Calculated properties

When N and O on each other's sites in C14H28Co3N6O20P4 (P-1) (charge: 0) is calculated with r2SCAN+rVV10, the antisite pair formation energy (nearby sites) is 0.80 eV.

We ran HSE06 on B on C's site next to N on C's site in 4H-SiC (P63mc) and found that its total magnetic moment in charge state +1 is 1 μ_B and its total magnetic moment in charge state 0 is 0 μ_B.

We ran r2SCAN+U+rVV10 on the (001) facet of CsFeCl4 (Pnma) (Cl-terminated, with Cl and CsCl2 beneath) and found that its surface formation energy is 0.1 J/m².

When a La vacancy defect in La6MoO12 (R-3) is calculated with r2SCAN with HSE06 band edges (remark: further charges may be stable), the (+2/+3) level relative to the valence band maximum is 0.74 eV, the (+2/+3) level's depth below the conduction band minimum is 2.99 eV, the (0/+2) level relative to the valence band maximum is 1.32 eV, the (0/+2) level's depth below the conduction band minimum is 2.40 eV, the (−3/0) level relative to the valence band maximum is 1.52 eV and the (−3/0) level's depth below the conduction band minimum is 2.20 eV.